Formula	Space group	Case	Theory	Remark	Site-projected net spin of p character (PAW sphere) [electrons]
monoclinic HfO2	P21/c	Al on Hf's site next to Lu on Hf's site, charge -1, spin 1/2, about C1 symmetry, nucleus: O with 3 Hf at 2.10 to 2.15 Å and 1 O at 2.18 Å, 2.18 Å from the atom with the most spin	HSE	this charge is never the stable one	0.352
cubic yttrium sesquioxide	Ia-3	pair made of a germanium-for-yttrium substitution and a nitrogen-for-oxygen substitution, charge +1, spin 1/2, on the Y site with 6 O at a mean 2.28 Å, about C1 symmetry, nucleus: O with 1 Ge at 1.83 Å and 3 Y at 2.38 to 2.48 Å, 2.84 Å from the atom with the most spin	HSE	-	0.017
alpha-aluminum(III) oxide	-	pair made of a carbon-for-aluminum substitution and a fluorine-for-oxygen substitution, charge +3, spin 1/2, about C1 symmetry, nucleus: O with 3 Al at 1.80 to 1.85 Å, 2.65 Å from the atom with the most spin	HSE	-	0.025
B1 magnesium monoxide	-	pair made of a titanium-for-magnesium substitution and a vacant oxygen site, charge -1, spin 3/2, about C4v symmetry, nucleus: O with 6 Mg at 2.06 to 2.15 Å, 3.57 Å from the atom with the most spin, mean of 4 alike	HSE	-	0.011
rutile GeO2	P42/mnm	Ga on Ge's site next to a vacancy of O, charge 0, spin 1/2, about Cs symmetry, nucleus: O with 3 Ge at 1.87 to 1.93 Å, 1.93 Å from the atom with the most spin, mean of 2 alike	HSE	this charge is never the stable one	0.037
wurtzite zinc monoxide	-	pair made of a silver-for-zinc substitution and lithium in an interstitial position, charge +1, spin 1/2, about Cs symmetry, nucleus: O with 3 Zn at 1.96 to 2.03 Å and 1 Ag at 2.04 Å, 2.04 Å from the atom with the most spin	HSE	-	0.141
wurtzite aluminium nitride	P6₃mc	mercury-for-aluminum substitution, charge 0, spin 1/2, about C3v symmetry, nucleus: N with 3 Al at 1.83 to 1.87 Å and 1 Hg at 2.16 Å, 3.54 Å from the atom with the most spin, mean of 3 alike	HSE	-	0.042
c-boron nitride	-	cobalt-for-boron substitution, charge +1, spin 1/2, about Cs symmetry, nucleus: N with 4 B at 1.54 to 1.57 Å, 3.96 Å from the atom with the most spin	HSE	-	0.011
rutile titanium(IV) oxide	-	technetium-for-titanium substitution, charge +2, spin 1/2, about C2 symmetry, nucleus: O with 1 Tc at 1.74 Å and 2 Ti at 2.20 Å, 1.74 Å from the atom with the most spin	HSE	-	-0.036
hafnon (hafnium(IV) silicate)	-	pair made of an aluminum-for-silicon substitution and a titanium-for-hafnium substitution, charge +1, spin 1, about C1 symmetry, nucleus: O with 1 Al at 1.76 Å, 1 Ti at 1.95 Å and 1 Hf at 2.81 Å, 2.89 Å from the atom with the most spin	HSE	-	0.537
rutile tin(IV) oxide	-	copper-for-tin substitution, charge 0, spin 3/2, about C2v symmetry, nucleus: O with 1 Cu at 1.92 Å and 2 Sn at 2.05 Å, 1.92 Å from the atom with the most spin	HSE	the ground state is unsure	0.139